Calculated properties

When a neutral Cd-site vacancy (V_Cd) (next to 2 S and 2 Te) in ordered CdS0.75Te0.25 (P-4m2) (32-atom supercell, elemental reference states) is calculated with PET-OMat-S (machine-learned potential), the formation energy E_f is 2.46 eV.